Calculated properties

When the reaction Mo(CO)6 → MoC6O6(NH2)* (in which the surface's Si-N bond parts, with what it took from the surface in brackets) at a full inhibitor layer of benzotriazole (bound by benzotriazole + NH2* → C6H4N3* + NH3; 3.4 per nm²), less one molecule per cell, on NH2/NH-terminated amorphous Si3N4 (4.3 NH2/nm², 4.3 NH/nm²) (1.16 nm² cell) is calculated with rev-vdW-DF2//r2SCAN+rVV10 (remark: not checked against measurements; from a constrained structure, not a true saddle; its edge-sharing tetrahedra may be unusually reactive; one patch of a glass that a learned potential made; the slab has a lower form), the transition-state energy (relative to the separated reactants) is 3.09 eV, the activation barrier (from the adsorbed state) is 3.63 eV and the shift of the transition-state energy by the inhibitor (inhibited less uninhibited surface, each at its best site) is 2.05 eV. When the reaction HfCp(NMe2)3 → Hf(C5H5)(NMe2)2* + NMe2* (HfCp(NMe2)3 = (cyclopentadienyl)tris(dimethylamido)hafnium) at a full inhibitor layer of butylphosphonic acid (bound by BuPO3H2 → PC4H10O3* + ½ H2; 5.4 per nm²) on bare Cu(111) (1.48 nm² cell) is calculated with r2SCAN+rVV10 (remark: not checked against measurements; a surface atom is drawn up, over an unknown barrier; from a constrained structure, not a true saddle; its electronic state is in doubt; the inhibitors move aside, over an unknown barrier), the transition-state energy (relative to the separated reactants) is 3.27 eV, the activation barrier (from the adsorbed state) is 3.85 eV and the shift of the transition-state energy by the inhibitor (inhibited less uninhibited surface, each at its best site) is 4.04 eV. When the reaction O-H* + Ru(EtCp)2 → O-Ru(EtCp)* + EtCpH (Ru(EtCp)2 = bis(ethylcyclopentadienyl)ruthenium) at a full inhibitor layer of aniline (bound by aniline + OH* → C6H6N* + H2O; 3.6 per nm²) on native oxide of Co metal (wurtzite CoO(0001) model, 5.7 bridging OH groups per nm²) (1.40 nm² cell) is calculated with r2SCAN+rVV10 (remark: not checked against measurements; a higher saddle may lie on the way; an unconfirmed saddle; other bonds change too), the transition-state energy (relative to the separated reactants) is 2.55 eV, the activation barrier (from the adsorbed state) is 3.31 eV and the shift of the transition-state energy by the inhibitor (inhibited less uninhibited surface, each at its best site) is 1.71 eV. When the reaction Mo(CO)6 → Mo(CO)6* (between the inhibitors) at a full inhibitor layer of C6H6 (bound by C6H6 → C6H5* + ½ H2; 2.6 per nm²) on bare Mo(110) (1.54 nm² cell) is calculated with optB88-vdW//r2SCAN+rVV10 (remark: not checked against measurements; the inhibitors move aside, over an unknown barrier; the top may be a constrained point on the way into the layer), the transition-state energy (relative to the separated reactants) is 0.09 eV and the activation barrier (from the adsorbed state) is 0.71 eV. When the reaction [C6H4N3]* + HfCp(NMe2)3 → NMe2* + [C6H4N3]Hf(C5H5)(NMe2)2 (HfCp(NMe2)3 = (cyclopentadienyl)tris(dimethylamido)hafnium) at a full inhibitor layer of benzotriazole (bound by benzotriazole + OH* → C6H4N3* + H2O; 2.1 per nm²) on a-SiO2 slab with 4.1 surface OH per nm² (1.45 nm² cell) is calculated with optB88-vdW//r2SCAN+rVV10 (remark: not checked against measurements; an unconfirmed saddle; one patch of a glass that a learned potential made; the slab has a lower form), the transition-state energy (relative to the separated reactants) is -0.18 eV and the activation barrier (from the adsorbed state) is 1.18 eV. We ran ωB97M-V//r2SCAN+rVV10 on the reaction O-H* + HfCl4 → O-HfCl3* + HCl at a full inhibitor layer of aniline (bound by aniline + OH* → C6H6N* + H2O; 4.2 per nm²) on amorphous HfO2 with 6.7 OH per nm² (1.19 nm² cell) (remark: not checked against measurements; one patch of a glass that a learned potential made) and found that its transition-state energy (relative to the separated reactants) is 0.26 eV, its activation barrier (from the adsorbed state) is 0.95 eV, its shift of the transition-state energy by the inhibitor (inhibited less uninhibited surface, each at its best site) is 1.86 eV, its reaction energy (from the separated reactants to the adsorbed products) is -1.05 eV and its reaction energy (from the separated reactants to the separated products) is -0.79 eV. We ran optB88-vdW//r2SCAN+rVV10 on the reaction Ru(EtCp)2 → C14H17Ru* + H* (by C-H scission; Ru(EtCp)2 = bis(ethylcyclopentadienyl)ruthenium) at a full inhibitor layer of CF3COOH (bound by CF3COOH → C2O2F3* + ½ H2; 6.3 per nm²) on bare Ru(0001) surface (1.57 nm² cell) (remark: not checked against measurements; from a constrained structure, not a true saddle; the inhibitors move aside, over an unknown barrier) and found that its transition-state energy (relative to the separated reactants) is 3.81 eV, its activation barrier (from the adsorbed state) is 4.90 eV and its shift of the transition-state energy by the inhibitor (inhibited less uninhibited surface, each at its best site) is 5.49 eV. We ran optB88-vdW//r2SCAN+rVV10 on the reaction [C4H4N]* + Ru(tmm)(CO)3 → [C4H4N]Ru(tmm)(CO)2* + CO (Ru(tmm)(CO)3 = tricarbonyl(trimethylenemethane)ruthenium) at a full inhibitor layer of pyrrole (bound by pyrrole → C4H4N* + ½ H2; 3.9 per nm²), less one molecule per cell, on bare TiN(100) (1.78 nm² cell) (remark: not checked against measurements; an unconfirmed saddle) and found that its transition-state energy (relative to the separated reactants) is 0.45 eV and its activation barrier (from the adsorbed state) is 1.64 eV. When the reaction [C4H10O3P]H* + Hf(NMe2)4 → [C4H10O3P]Hf(NMe2)3* + HNMe2 (Hf(NMe2)4 = tetrakis(dimethylamido)hafnium) at a full inhibitor layer of butylphosphonic acid (bound by BuPO3H2 → PC4H10O3* + ½ H2; 5.4 per nm²) on bare W(110) surface (1.48 nm² cell) is calculated with optB88-vdW//r2SCAN+rVV10 (remark: not checked against measurements; from a constrained structure, not a true saddle), the transition-state energy (relative to the separated reactants) is 4.29 eV and the activation barrier (from the adsorbed state) is 5.26 eV. When the reaction AsH3(g) → AsH2* + H* (dissociative adsorption) at the two atoms of one dimer (bare Si and bare Si) on clean Si(001)-2x1, one subsurface Sn just under the site (2.36 nm² cell) is calculated with RPBE//r2SCAN+rVV10 (remark: r2SCAN+rVV10 missed its lab check on barriers), the transition-state energy (relative to the separated reactants) is 0.13 eV and the reverse barrier is 1.99 eV. We ran rev-vdW-DF2//r2SCAN+rVV10 on the reaction MoCl5 → MoCl4* + Cl* at a full inhibitor layer of aniline (bound by aniline → C6H6N* + ½ H2; 3.4 per nm²), less one molecule per cell, on bare WC(0001), ending in W (0.88 nm² cell) (remark: not checked against measurements; from a constrained structure, not a true saddle; the true top may be higher) and found that its transition-state energy (relative to the separated reactants) is -3.02 eV and its activation barrier (from the adsorbed state) is 0.45 eV. We ran r2SCAN+rVV10 on the reaction [C4H10O3P]* + Mo(PhEt)2 → [C4H10O3P]Mo(PhEt)* + PhEt (Mo(PhEt)2 = bis(ethylbenzene)molybdenum) at a full inhibitor layer of butylphosphonic acid (bound by BuPO3H2 + OH* → PC4H10O3* + H2O; 5.4 per nm²), less one molecule per cell, on a-Al2O3 slab with 7.2 surface OH per nm² (1.11 nm² cell) (remark: not checked against measurements; from a constrained structure, not a true saddle; one patch of a glass that a learned potential made; the products lie above the transition state; the reference layer relaxed to a lower form; the slab has a lower form) and found that its transition-state energy (relative to the separated reactants) is 1.65 eV. When the reaction Si-O + HF → Si-F + H-O of one molecule with one Si-O bond in methylated silica glass (SiCOH) with three Si atoms per methyl group (simulation cell Si30C10O55H30) (at one 1.63 Å bond picked for a low product, with the attacked Si bonded to 3 O and 1 C, and the leaving O to 2 Si at an angle of 151° to the bond) is calculated with r2SCAN+rVV10 (remark: barely checked against measurements; the glass is a bond-switching model; probably about 0.2 eV too low, to judge by coupled cluster on molecules), the transition-state energy (relative to the free gas and the empty glass) is 0.68 eV and the activation barrier (from the molecule's lowest state beside the bond) is 0.82 eV. We ran ωB97M-V//r2SCAN+rVV10 on the reaction Ru(acac)2(CO)2 → Ru(acac)(CO)2* + acac* (Ru(acac)2(CO)2 = bis(acetylacetonato)dicarbonylruthenium) on a-Ta2O5 slab with 4.7 surface OH per nm² (1.27 nm² cell) (remark: r2SCAN+rVV10 missed its lab check on barriers; from a constrained structure, not a true saddle; one patch of a glass that a learned potential made; the slab has a lower form) and found that its transition-state energy (relative to the separated reactants) is 0.43 eV. We ran r2SCAN+rVV10 on the reaction Si-H + CH3OH → Si-OCH3 + H2 of one molecule with one Si-H bond in hydrogenated a-SiCN containing 39 atom % H (Si36N22C28H54 supercell) (at one 1.49 Å bond picked as typical, with the attacked Si bonded to 1 H, 2 N and 1 C, and the leaving H to 1 Si) (remark: barely checked against measurements; the glass is a bond-switching model; probably about 0.2 eV too low, to judge by coupled cluster on molecules) and found that its transition-state energy (relative to the free gas and the empty glass) is 1.41 eV and its activation barrier (from the molecule's lowest state beside the bond) is 2.00 eV. When the reaction [C2H3O2]* + Hf(NMe2)4 → NMe2* + [C2H3O2]Hf(NMe2)3 (Hf(NMe2)4 = tetrakis(dimethylamido)hafnium) at a full inhibitor layer of acetic acid (bound by AcOH + OH* → C2H3O2* + H2O; 3.4 per nm²), less one molecule per cell, on amorphous WO3 with 4.1 OH per nm² (a model of tungsten's native oxide) (1.46 nm² cell) is calculated with r2SCAN+rVV10 (remark: not checked against measurements; from a constrained structure, not a true saddle; may be too low, as electrons probably enter the slab's coarsely sampled conduction band; one patch of a glass that a learned potential made), the transition-state energy (relative to the separated reactants) is -0.01 eV and the activation barrier (from the adsorbed state) is 1.59 eV.